Relaxed structures from a DFT study of interstitial H in amorphous In-Hf-Zn oxide (In:Hf:Zn = 3:1:2)

They can include metastable forms and reference structures, such as a clean host or a free molecule. Learned potentials proposed many of the starting structures, and made any amorphous part.

A periodic cell (Hf10In30O85Zn20), relaxed in r2SCAN:
145
Lattice="12.2729 0 0 0 12.2729 0 0 0 12.2729" pbc="T T T"
O 8.214 4.059 0.054
Hf 8.637 10.698 0.126
O 6.309 1.791 0.226
In 6.447 5.061 0.644
Zn 8.277 1.953 0.653
In 1.974 0.59 0.873
O 12.09 10.095 0.919
O 3.29 2.332 1.025
O 2.199 7.896 1.036
Zn 2.958 4.443 1.15
Zn 9.838 7.011 1.21
Zn 1.761 9.741 1.186
O 10.503 2.622 1.256
O 9.323 8.941 1.304
Zn 4.275 7.603 1.37
O 9.705 11.798 1.598
O 6.276 6.805 1.683
O 5.074 9.372 1.73
O 4.833 4.321 1.782
In 7.211 8.674 1.83
In 12.227 3.761 1.891
Zn 9.248 4.105 1.898
O 10.744 5.364 1.944
O 7.247 11.033 1.873
In 5.298 2.25 2.016
Zn 11.086 0.834 2.062
O 0.626 1.522 2.102
O 2.405 11.229 2.143
O 1.576 4.918 2.422
O 7.908 1.73 2.57
In 10.883 9.675 2.551
O 7.526 4.434 2.775
In 1.437 6.978 2.791
O 4.767 0.495 2.969
O 3.617 6.686 3.038
Hf 5.4 10.9 2.99
O 8.882 6.986 3.145
O 11.709 7.82 3.168
Hf 8.478 12.176 3.291
Zn 4.252 4.815 3.586
Zn 1.546 2.009 3.692
In 7.044 6.331 3.744
O 6.452 8.489 3.907
O 10.42 0.629 3.958
O 0.022 3.27 4.032
In 10.571 5.994 4.009
O 9.38 10.268 3.986
O 5.703 2.884 4.073
O 3.039 3.317 4.18
In 2.032 10.724 4.186
O 1.968 8.51 4.316
O 12.208 10.251 4.274
Hf 7.709 3.05 4.378
O 6.918 11.258 4.371
O 9.614 3.945 4.455
In 4.218 7.975 4.537
O 4.147 10.19 4.456
O 2.344 0.585 4.713
O 0.447 6.165 4.731
O 5.355 5.871 4.861
In 4.243 1.704 4.967
In 1.495 4.461 5.148
O 8.172 1.211 5.151
In 10.867 2.355 5.254
In 7.821 9.339 5.304
Hf 0.095 8.239 5.366
In 10.719 11.209 5.454
O 10.551 7.232 5.764
O 5.011 0.254 6.222
O 7.239 3.929 6.204
O 7.586 7.503 6.345
O 11.694 0.566 6.383
O 1.085 2.812 6.444
In 7.18 12.073 6.364
O 2.075 10.813 6.534
In 1.492 0.638 6.634
In 5.281 4.735 6.621
O 2.972 5.203 6.617
O 4.229 8.27 6.611
In 4.217 10.461 6.631
O 8.94 10.715 6.611
O 11.505 9.714 6.834
O 6.327 10.065 6.856
O 1.151 7.855 7
O 4.412 2.885 7.059
O 10.212 2.822 7.272
In 9.28 6.946 7.343
Zn 6.065 7.992 7.586
Zn 8.438 3.638 7.656
In 2.909 7.038 7.759
In 2.37 3.544 7.934
Zn 10.99 1.153 8.096
O 5.349 6.162 8.13
In 1.009 9.658 8.142
In 4.741 1.064 8.194
O 2.587 1.297 8.24
O 6.89 0.264 8.368
Zn 11.253 3.936 8.508
O 9.336 5.268 8.522
In 10.055 10.081 8.458
O 0.65 4.757 8.648
O 4.372 11.231 8.618
Zn 6.285 10.633 8.911
O 9.921 12.089 8.857
O 9.317 8.195 9.034
O 2.645 8.774 9.28
O 6.308 8.785 9.433
O 11.971 1.97 9.541
O 8.036 3.073 9.537
O 1.021 11.388 9.467
O 2.893 6.168 9.642
O 11.748 9.304 9.636
In 8.37 0.831 9.748
Zn 1.385 1.066 9.801
O 2.432 3.384 10.017
O 5.228 1.594 10.128
In 4.996 6.042 10.182
In 3.049 10.852 10.212
Zn 11.005 7.67 10.386
Zn 7.846 7.921 10.415
O 10.756 4.081 10.58
Hf 8.96 4.992 10.594
Zn 6.535 2.959 10.691
Hf 1.077 4.843 10.666
O 7.119 6.072 10.726
O 0.439 6.824 10.811
O 7.487 11.679 11.031
O 2.703 0.592 11.193
Hf 2.285 7.633 11.157
O 10.107 10.496 11.155
Hf 12.092 10.715 11.246
In 3.754 2.523 11.276
O 5.194 4.234 11.281
O 9.391 1.451 11.45
Zn 5.514 9.189 11.368
Zn 5.74 0.132 11.54
Hf 11.258 2.213 11.452
O 9.707 6.684 11.48
O 1.723 9.713 11.47
O 4.673 10.869 11.489
O 4.406 7.577 11.579
O 12.238 0.406 11.873
O 2.442 5.561 11.973
O 7.371 9.066 11.982
O 0.531 3.448 12.109

A periodic cell (HHf10In30O85Zn20, charge -1), relaxed in r2SCAN:
146
Lattice="12.2729 0 0 0 12.2729 0 0 0 12.2729" pbc="T T T"
O 8.367 4.553 0.045
Hf 8.635 10.53 0.151
O 6.466 2.513 0.407
Zn 8.224 1.593 0.565
In 1.877 0.582 0.809
In 6.397 4.747 0.765
Zn 10.141 6.885 0.835
O 12.184 10.109 0.866
O 3.196 2.307 0.982
O 2.169 7.833 0.981
Zn 2.839 4.403 1.078
Zn 1.85 9.707 1.145
O 10.443 2.532 1.18
O 9.534 8.721 1.209
Zn 4.285 7.359 1.349
O 4.904 9.269 1.571
O 9.759 11.61 1.621
O 5.157 0.064 1.652
O 6.243 6.661 1.667
Zn 9.176 4.001 1.79
In 12.16 3.668 1.91
O 4.652 4.267 1.854
O 10.687 5.338 1.89
In 7.546 8.315 1.918
Zn 11.073 0.76 1.962
In 5.129 2.144 1.997
O 7.428 10.54 1.989
O 0.6 1.511 2.138
O 2.353 11.261 2.108
O 1.503 4.867 2.397
O 8.025 1.553 2.533
In 10.945 9.68 2.487
In 1.387 6.942 2.741
O 7.41 4.307 2.771
Hf 5.499 10.707 2.78
O 3.541 6.689 3.034
O 11.698 7.79 3.116
O 8.698 6.999 3.284
Hf 8.546 12.05 3.322
Zn 4.029 4.86 3.578
Zn 1.505 1.968 3.76
In 6.922 6.193 3.805
O 6.315 8.524 3.81
O 10.483 0.499 3.901
In 10.509 6.021 3.903
O 5.68 2.337 3.997
O 9.412 10.143 4.002
O 12.264 3.22 4.099
In 2.021 10.756 4.143
O 12.217 10.239 4.228
Hf 7.672 2.893 4.285
O 3.005 3.338 4.251
O 9.554 3.845 4.283
O 1.953 8.53 4.252
O 4.142 10.293 4.319
O 6.868 11.344 4.318
In 4.141 8.063 4.454
O 2.436 0.607 4.736
O 0.441 6.145 4.684
O 5.236 5.779 4.843
O 8.329 1.156 5.151
In 10.73 2.246 5.171
In 1.415 4.447 5.24
In 7.755 9.36 5.213
In 4.138 1.904 5.322
Hf 0.085 8.224 5.326
In 10.75 11.164 5.474
O 10.542 7.205 5.65
O 7.191 3.855 6.067
O 7.514 7.474 6.205
O 5.038 0.313 6.284
O 11.728 0.561 6.36
In 7.202 12.096 6.42
O 1.258 2.742 6.48
O 4.186 8.327 6.51
In 4.258 10.537 6.521
O 2.084 10.8 6.492
In 5.311 4.754 6.645
O 2.959 5.176 6.627
O 8.925 10.759 6.559
In 1.52 0.596 6.702
O 11.481 9.639 6.777
O 6.338 10.059 6.754
O 1.146 7.827 6.953
O 10.196 2.819 7.179
O 4.492 2.929 7.238
In 9.229 6.915 7.183
Zn 6.014 8.033 7.412
Zn 8.379 3.536 7.598
In 2.93 7.045 7.723
In 2.42 3.552 8.005
O 5.29 6.247 8.021
Zn 10.986 1.237 8.073
In 0.952 9.65 8.091
O 7.064 0.831 8.251
O 2.731 1.25 8.269
Zn 11.187 4.111 8.335
O 9.5 5.241 8.291
In 4.905 1.011 8.35
In 9.819 10.122 8.476
O 4.465 11.165 8.539
O 0.665 4.735 8.577
O 9.382 8.116 8.855
O 10.105 12.11 8.905
H 5.951 8.515 9.087
O 2.612 8.742 9.207
Zn 6.093 10.203 9.198
O 1.099 11.395 9.415
O 12.054 1.993 9.51
O 7.819 3.583 9.458
O 2.975 6.147 9.6
O 11.699 9.411 9.592
O 7.936 10.45 9.661
Zn 1.459 1.074 9.812
In 8.32 0.282 9.858
O 2.347 3.304 10.074
In 5.11 6.072 10.104
Zn 11.081 7.677 10.105
In 3.095 10.785 10.118
O 7.221 6.305 10.291
O 5.326 1.42 10.402
Hf 8.877 5.063 10.432
Zn 8.105 8.036 10.419
O 10.825 4.202 10.48
Hf 0.914 4.787 10.624
Zn 6.621 2.881 10.686
O 0.436 6.813 10.677
O 5.006 10.667 11.017
O 9.239 1.728 11.136
Hf 2.294 7.557 11.098
O 2.797 0.486 11.204
O 5.197 4.283 11.184
O 9.755 6.851 11.228
Hf 12.134 10.747 11.199
Hf 11.164 2.27 11.31
In 3.799 2.558 11.262
O 10.163 10.63 11.258
O 1.814 9.694 11.428
O 4.404 7.489 11.568
O 12.216 0.457 11.845
O 2.294 5.519 11.923
Zn 5.446 9.094 11.935
O 7.539 12.152 11.894
Zn 5.574 12.255 11.938
O 7.382 8.906 12.025
O 0.428 3.43 12.116

A periodic cell (HHf10In30O85Zn20, charge -1), relaxed in HSE06:
146
Lattice="12.2729 0 0 0 12.2729 0 0 0 12.2729" pbc="T T T"
O 8.338 4.589 0.021
Hf 8.676 10.516 0.233
O 6.466 2.501 0.402
Zn 8.199 1.539 0.561
In 1.862 0.602 0.802
In 6.385 4.737 0.758
Zn 10.142 6.892 0.809
O 12.151 10.078 0.855
O 3.208 2.308 0.96
O 2.18 7.833 0.993
Zn 2.839 4.404 1.075
Zn 1.819 9.708 1.138
O 10.442 2.551 1.18
O 9.536 8.719 1.253
Zn 4.285 7.379 1.352
O 4.931 9.276 1.578
O 5.158 0.059 1.655
O 6.248 6.649 1.672
O 9.779 11.62 1.669
Zn 9.165 4.017 1.754
O 4.654 4.258 1.85
In 12.154 3.684 1.907
O 10.675 5.35 1.9
In 7.533 8.312 1.931
Zn 11.064 0.801 2.01
In 5.131 2.137 1.983
O 7.443 10.546 2.03
O 0.606 1.544 2.138
O 2.297 11.276 2.103
O 1.492 4.882 2.369
O 8.032 1.53 2.538
In 10.959 9.677 2.51
In 1.408 6.942 2.747
O 7.416 4.288 2.76
Hf 5.513 10.711 2.791
O 3.557 6.698 3.055
O 11.717 7.793 3.123
O 8.674 6.994 3.304
Hf 8.548 12.046 3.367
Zn 4.045 4.856 3.578
Zn 1.515 2.002 3.761
In 6.906 6.162 3.762
O 6.31 8.524 3.819
O 10.476 0.528 3.947
In 10.507 6.056 3.883
O 5.668 2.331 3.976
O 9.429 10.144 4.014
O 12.266 3.248 4.101
In 2.022 10.776 4.138
O 1.96 8.552 4.239
O 12.224 10.249 4.232
Hf 7.677 2.877 4.285
O 3.005 3.355 4.273
O 9.542 3.822 4.308
O 4.135 10.304 4.316
O 6.863 11.322 4.34
In 4.138 8.088 4.449
O 2.44 0.625 4.736
O 0.489 6.16 4.678
O 5.268 5.739 4.846
O 8.28 1.133 5.161
In 10.759 2.274 5.192
In 7.745 9.367 5.218
In 4.15 1.904 5.314
In 1.422 4.459 5.259
Hf 0.112 8.224 5.32
In 10.763 11.17 5.478
O 10.578 7.18 5.641
O 7.183 3.823 6.073
O 7.547 7.514 6.232
O 5.035 0.318 6.292
O 11.743 0.556 6.37
In 7.193 12.082 6.446
O 1.245 2.754 6.478
O 4.181 8.322 6.497
In 4.248 10.541 6.518
O 8.923 10.748 6.535
O 2.084 10.814 6.481
In 5.317 4.73 6.649
In 1.526 0.607 6.691
O 2.95 5.174 6.653
O 11.493 9.647 6.776
O 6.317 10.068 6.766
O 1.16 7.845 6.956
O 10.203 2.804 7.184
O 4.482 2.916 7.225
In 9.256 6.905 7.156
Zn 6.009 8.004 7.399
Zn 8.396 3.564 7.597
In 2.931 7.051 7.721
In 2.41 3.544 8.003
O 5.306 6.215 8.013
Zn 10.975 1.214 8.081
In 0.956 9.659 8.099
O 7.031 0.696 8.325
O 2.71 1.26 8.264
O 9.5 5.244 8.272
In 4.884 0.996 8.353
Zn 11.178 4.087 8.374
In 9.847 10.084 8.414
O 4.42 11.17 8.53
O 0.664 4.719 8.596
O 9.463 8.086 8.812
O 10.069 12.066 8.853
H 5.88 8.5 9.078
Zn 6.071 10.208 9.136
O 2.599 8.757 9.207
O 1.099 11.39 9.423
O 12.031 1.976 9.524
O 7.802 3.628 9.452
O 3.013 6.187 9.596
O 11.696 9.428 9.6
O 7.946 10.302 9.611
Zn 1.449 1.066 9.821
In 8.34 0.154 9.893
O 2.363 3.316 10.071
In 5.133 6.096 10.099
Zn 11.105 7.667 10.082
In 3.085 10.784 10.129
O 7.233 6.396 10.251
Zn 8.083 8.163 10.337
O 5.307 1.438 10.393
Hf 8.853 5.125 10.409
O 10.777 4.184 10.473
Hf 0.928 4.787 10.631
Zn 6.63 2.877 10.675
O 0.456 6.808 10.676
O 5.002 10.66 10.992
O 9.224 1.667 11.134
Hf 2.312 7.561 11.094
O 2.793 0.487 11.211
O 5.215 4.306 11.182
O 9.77 6.868 11.217
Hf 12.121 10.751 11.202
Hf 11.131 2.278 11.313
In 3.806 2.571 11.252
O 10.142 10.691 11.267
O 1.809 9.696 11.432
O 4.416 7.502 11.571
O 12.223 0.461 11.849
O 2.319 5.518 11.904
Zn 5.471 9.107 11.934
O 7.53 12.082 11.89
Zn 5.561 12.242 11.927
O 0.401 3.451 12.111
O 7.403 8.92 12.068

A periodic cell (Hf10In30O85Zn20), relaxed in r2SCAN:
145
Lattice="12.2729 0 0 0 12.2729 0 0 0 12.2729" pbc="T T T"
O 8.347 4.648 0.001
Hf 8.728 10.556 0.303
O 6.504 2.532 0.425
Zn 8.244 1.588 0.599
In 1.885 0.649 0.805
In 6.41 4.785 0.801
Zn 10.187 6.946 0.813
O 12.168 10.152 0.836
O 3.223 2.353 0.997
O 2.212 7.906 0.983
Zn 2.883 4.446 1.115
Zn 1.845 9.772 1.147
O 10.444 2.594 1.185
O 9.595 8.783 1.233
Zn 4.322 7.423 1.33
O 4.939 9.337 1.572
O 5.19 0.091 1.666
Zn 9.182 4.08 1.724
O 6.238 6.691 1.703
O 9.814 11.685 1.701
In 12.177 3.728 1.917
O 4.689 4.278 1.892
O 10.703 5.39 1.876
In 7.559 8.323 1.917
Zn 11.092 0.855 2.033
In 5.161 2.166 2.02
O 7.481 10.608 2.075
O 2.329 11.326 2.114
O 0.624 1.587 2.151
O 1.527 4.911 2.401
In 11.012 9.726 2.518
O 8.05 1.582 2.572
In 1.425 6.983 2.725
O 7.47 4.354 2.785
Hf 5.542 10.741 2.805
O 3.57 6.717 3.011
O 11.749 7.826 3.098
O 8.725 7.054 3.259
Hf 8.572 12.106 3.4
Zn 4.084 4.91 3.604
Zn 1.563 2.047 3.757
O 6.328 8.585 3.817
In 10.544 6.072 3.883
In 6.977 6.238 3.871
O 10.495 0.592 3.966
O 5.726 2.379 4.016
O 9.484 10.195 4.004
O 0.031 3.292 4.102
In 2.05 10.831 4.149
O 1.98 8.594 4.227
O 12.255 10.296 4.243
Hf 7.72 2.95 4.311
O 3.053 3.398 4.294
O 4.17 10.357 4.336
O 9.587 3.918 4.368
In 4.134 8.119 4.404
O 6.906 11.327 4.418
O 0.504 6.212 4.698
O 2.485 0.68 4.752
O 5.259 5.847 4.879
O 8.311 1.197 5.212
In 10.81 2.338 5.227
In 7.833 9.374 5.17
In 4.2 1.944 5.345
In 1.456 4.506 5.256
Hf 0.136 8.276 5.32
In 10.789 11.23 5.485
O 10.579 7.288 5.597
O 7.194 3.926 6.083
O 7.588 7.424 6.053
O 5.1 0.341 6.328
O 11.76 0.611 6.384
O 1.238 2.813 6.499
O 4.133 8.353 6.461
In 4.254 10.556 6.529
O 8.908 10.729 6.515
O 2.089 10.856 6.486
In 7.237 12.109 6.461
In 1.542 0.658 6.706
In 5.312 4.818 6.689
O 3.008 5.214 6.679
O 11.51 9.708 6.789
O 6.317 9.936 6.941
O 1.147 7.891 6.978
In 9.284 6.898 7.113
Zn 6.003 7.975 7.114
O 10.217 2.848 7.218
O 4.537 2.966 7.272
Zn 8.431 3.652 7.587
In 2.917 7.094 7.745
In 2.423 3.589 8.031
O 5.34 6.402 8.028
Zn 10.994 1.255 8.099
In 0.973 9.72 8.118
O 2.719 1.324 8.285
O 9.534 5.266 8.268
In 4.871 1.053 8.389
Zn 11.224 4.113 8.4
In 9.885 10.058 8.37
O 6.967 0.364 8.479
O 4.379 11.213 8.52
O 0.695 4.785 8.625
O 10.039 12.073 8.732
O 9.549 8.053 8.773
Zn 6.204 10.626 9.058
O 2.632 8.788 9.219
O 7.777 3.703 9.429
O 1.105 11.457 9.434
O 12.037 2.033 9.524
O 3.019 6.186 9.618
O 11.695 9.48 9.637
O 7.972 10.153 9.626
Zn 1.464 1.134 9.858
In 8.479 0.093 10.005
O 2.383 3.341 10.108
In 5.148 6.13 10.128
Zn 11.14 7.681 10.064
O 7.244 6.511 10.206
In 3.117 10.842 10.156
O 5.355 1.492 10.411
Hf 8.856 5.196 10.394
Zn 8.154 8.231 10.369
O 10.755 4.241 10.481
Zn 6.709 2.901 10.714
Hf 1.006 4.858 10.661
O 0.489 6.87 10.704
O 5.097 10.733 10.935
O 9.232 1.73 11.145
Hf 2.34 7.637 11.113
O 2.846 0.533 11.216
O 5.261 4.351 11.209
O 9.771 6.946 11.222
Hf 12.123 10.83 11.198
O 10.118 10.91 11.246
Hf 11.142 2.364 11.319
In 3.858 2.631 11.291
O 1.836 9.762 11.438
O 4.455 7.601 11.541
O 12.264 0.543 11.833
Zn 5.595 0.033 11.944
Zn 5.515 9.201 11.932
O 7.558 12.105 11.935
O 2.385 5.582 11.951
O 0.418 3.527 12.115
O 7.427 8.972 12.117

A periodic cell (HHf10In30O85Zn20, charge +1), relaxed in r2SCAN:
146
Lattice="12.2729 0 0 0 12.2729 0 0 0 12.2729" pbc="T T T"
O 8.216 4.102 0.034
Hf 8.725 10.611 0.096
O 6.273 1.857 0.278
Zn 8.273 1.978 0.618
In 1.816 0.66 0.738
In 6.43 4.914 0.807
Zn 10.246 6.968 0.882
O 12.202 10.154 0.861
O 3.218 2.309 0.995
O 2.197 7.92 1.016
Zn 2.902 4.405 1.115
O 10.492 2.638 1.235
O 9.611 8.786 1.174
Zn 1.872 9.787 1.154
Zn 4.318 7.494 1.359
O 5.022 9.335 1.486
O 9.791 11.717 1.55
O 6.278 6.753 1.698
O 4.747 4.234 1.842
In 7.627 8.358 1.831
In 12.205 3.741 1.91
O 10.718 5.394 1.909
O 7.438 10.758 1.88
Zn 11.073 0.849 1.996
In 5.14 2.122 2.02
Zn 9.237 4.074 1.984
O 0.604 1.552 2.12
O 2.388 11.367 2.09
H 3.801 12.006 2.21
O 4.763 0.042 2.353
O 1.555 4.904 2.42
O 7.993 1.661 2.541
In 10.994 9.721 2.491
In 1.407 6.971 2.728
O 7.438 4.41 2.798
Hf 5.638 10.516 2.932
O 3.58 6.697 3.006
O 11.719 7.823 3.114
O 8.762 7.069 3.266
Hf 8.557 12.117 3.254
Zn 4.12 4.868 3.56
Zn 1.541 2.011 3.715
O 6.462 8.621 3.743
O 10.46 0.574 3.902
In 10.544 6.087 3.94
In 6.996 6.311 3.898
O 9.453 10.21 3.941
O 5.704 2.473 4.001
O 0.015 3.258 4.068
O 3.034 3.367 4.224
O 12.258 10.276 4.218
In 2.059 10.759 4.154
Hf 7.669 2.952 4.337
O 9.572 3.896 4.28
O 1.942 8.513 4.262
O 4.144 10.153 4.34
O 6.99 11.33 4.329
In 4.044 7.949 4.569
O 2.447 0.626 4.693
O 0.427 6.172 4.703
O 5.252 5.86 4.853
O 8.289 1.214 5.208
In 10.781 2.313 5.177
In 1.442 4.477 5.201
In 7.886 9.31 5.226
In 4.168 1.894 5.251
Hf 0.11 8.24 5.351
In 10.763 11.201 5.421
O 10.541 7.263 5.718
O 7.198 3.935 6.11
O 5.073 0.299 6.221
O 7.547 7.406 6.165
O 11.718 0.579 6.337
In 7.231 12.017 6.387
O 1.194 2.792 6.451
In 4.284 10.493 6.517
O 2.108 10.822 6.45
In 1.51 0.626 6.624
O 2.977 5.205 6.631
O 4.197 8.299 6.587
O 8.988 10.671 6.562
In 5.28 4.804 6.659
O 6.357 10.007 6.669
O 11.564 9.723 6.784
O 1.188 7.841 6.955
O 4.484 2.931 7.154
O 10.233 2.854 7.192
In 9.232 6.935 7.263
Zn 6.082 8.078 7.506
Zn 8.441 3.633 7.561
In 2.939 7.035 7.79
Zn 11.011 1.202 8.049
In 2.395 3.559 7.973
O 5.318 6.252 8.101
In 1.072 9.663 8.078
In 4.793 1.01 8.232
O 2.653 1.297 8.207
O 6.885 0.137 8.429
Zn 11.244 4.029 8.412
O 9.393 5.243 8.418
In 10.098 10.105 8.408
O 4.317 11.199 8.497
O 0.674 4.771 8.62
O 9.92 12.123 8.773
O 9.374 8.198 8.922
Zn 6.12 10.619 9.204
O 2.653 8.738 9.257
O 6.37 8.747 9.331
O 1.071 11.394 9.418
O 12.016 1.963 9.5
O 8.048 3.078 9.453
O 11.812 9.319 9.562
In 8.386 0.814 9.735
O 2.934 6.129 9.664
Zn 1.444 1.072 9.762
O 5.299 1.636 10.129
O 2.408 3.342 10.05
In 5.082 6.108 10.173
Zn 11.056 7.653 10.186
In 3.1 10.824 10.155
Zn 7.858 7.938 10.295
O 10.831 4.122 10.509
Hf 8.956 4.97 10.519
O 7.213 6.058 10.482
Zn 6.559 3.062 10.623
Hf 1.052 4.844 10.652
O 0.45 6.834 10.787
Hf 2.316 7.614 11.148
O 10.172 10.504 11.069
O 4.992 10.863 11.062
O 2.786 0.551 11.159
Hf 12.152 10.713 11.176
O 7.602 11.769 11.198
In 3.806 2.535 11.266
O 5.229 4.286 11.31
O 9.789 6.66 11.297
O 9.392 1.571 11.386
Hf 11.264 2.267 11.373
O 1.828 9.739 11.445
Zn 5.814 0.199 11.607
O 4.429 7.568 11.579
O 12.249 0.43 11.812
Zn 5.547 9.192 11.776
O 2.392 5.571 11.991
O 7.486 8.953 11.993
O 0.529 3.447 12.12

A periodic cell (HHf10In30O85Zn20, charge +1), relaxed in HSE06:
146
Lattice="12.2729 0 0 0 12.2729 0 0 0 12.2729" pbc="T T T"
O 8.18 4.09 0.015
Hf 8.733 10.61 0.112
O 6.26 1.852 0.28
Zn 8.27 1.997 0.614
In 1.813 0.664 0.741
In 6.427 4.89 0.824
Zn 10.22 6.946 0.848
O 12.193 10.145 0.862
O 3.219 2.309 0.974
O 2.212 7.924 1.027
Zn 2.906 4.409 1.112
O 10.499 2.652 1.237
O 9.605 8.77 1.199
Zn 1.854 9.79 1.154
Zn 4.324 7.5 1.359
O 5.064 9.321 1.487
O 9.805 11.708 1.575
O 6.297 6.737 1.693
O 4.744 4.223 1.849
In 7.618 8.362 1.834
In 12.206 3.759 1.898
O 10.706 5.404 1.934
O 7.447 10.758 1.889
Zn 11.069 0.87 2.017
In 5.121 2.108 2.006
O 0.612 1.579 2.111
Zn 9.257 4.041 2.09
O 2.376 11.374 2.092
H 3.805 11.991 2.191
O 4.761 0.022 2.318
O 1.543 4.925 2.39
O 8.008 1.654 2.542
In 10.991 9.726 2.492
In 1.426 6.978 2.736
O 7.419 4.399 2.814
Hf 5.647 10.511 2.937
O 3.594 6.711 3.027
O 11.743 7.848 3.128
O 8.745 7.064 3.286
Hf 8.56 12.111 3.267
Zn 4.13 4.871 3.568
Zn 1.542 2.04 3.716
O 6.472 8.62 3.742
O 10.455 0.583 3.923
In 10.561 6.165 3.918
In 6.978 6.298 3.862
O 5.678 2.434 3.978
O 9.463 10.21 3.952
O 0.012 3.28 4.066
O 3.027 3.389 4.243
O 12.266 10.29 4.218
In 2.063 10.777 4.156
Hf 7.642 2.92 4.348
O 9.546 3.826 4.259
O 1.95 8.532 4.258
O 4.142 10.156 4.339
O 6.989 11.313 4.33
In 4.034 7.965 4.579
O 2.444 0.643 4.694
O 0.456 6.187 4.69
O 5.271 5.85 4.864
O 8.25 1.184 5.208
In 10.794 2.32 5.174
In 1.436 4.488 5.216
In 7.877 9.319 5.231
In 4.161 1.903 5.255
Hf 0.133 8.254 5.351
In 10.769 11.2 5.421
O 10.574 7.247 5.73
O 7.175 3.904 6.118
O 5.061 0.31 6.228
O 7.571 7.443 6.196
O 11.728 0.572 6.337
O 1.195 2.798 6.441
O 2.114 10.832 6.444
In 7.218 12.009 6.394
In 4.281 10.503 6.518
In 1.511 0.63 6.615
O 2.965 5.208 6.647
O 4.199 8.304 6.585
O 8.991 10.67 6.555
In 5.276 4.803 6.668
O 6.344 10.024 6.663
O 11.575 9.729 6.781
O 1.208 7.859 6.957
O 4.471 2.934 7.145
O 10.238 2.843 7.178
In 9.248 6.937 7.259
Zn 6.09 8.076 7.512
Zn 8.441 3.617 7.56
In 2.947 7.042 7.791
Zn 11.003 1.189 8.046
In 2.385 3.554 7.965
O 5.292 6.243 8.108
In 1.076 9.666 8.084
In 4.784 1.013 8.228
O 2.642 1.3 8.196
O 6.886 0.145 8.429
Zn 11.231 4.014 8.434
O 9.375 5.242 8.397
In 10.107 10.1 8.388
O 4.304 11.21 8.493
O 0.671 4.754 8.627
O 9.91 12.107 8.772
O 9.396 8.201 8.905
Zn 6.108 10.626 9.192
O 2.652 8.749 9.259
O 6.394 8.763 9.322
O 1.083 11.382 9.422
O 12.012 1.944 9.504
O 8.031 3.064 9.454
O 11.808 9.333 9.558
In 8.389 0.794 9.744
O 2.927 6.149 9.661
Zn 1.441 1.057 9.76
O 2.442 3.358 10.037
O 5.288 1.629 10.123
In 5.072 6.093 10.18
Zn 11.067 7.646 10.172
In 3.1 10.825 10.156
Zn 7.865 7.935 10.286
O 10.767 4.078 10.481
Hf 8.921 4.954 10.498
O 7.199 6.06 10.45
Zn 6.553 3.047 10.648
Hf 1.103 4.863 10.64
O 0.464 6.838 10.794
O 10.181 10.502 11.093
O 4.985 10.854 11.053
O 2.78 0.55 11.167
Hf 2.328 7.628 11.15
Hf 12.154 10.716 11.179
O 7.609 11.764 11.211
In 3.805 2.523 11.254
O 5.223 4.287 11.318
O 9.785 6.641 11.271
O 9.395 1.553 11.387
Hf 11.256 2.273 11.371
O 1.831 9.745 11.448
Zn 5.818 0.189 11.598
O 4.437 7.57 11.568
O 12.26 0.432 11.818
Zn 5.566 9.19 11.766
O 2.431 5.584 11.981
O 7.503 8.952 12
O 0.507 3.492 12.098
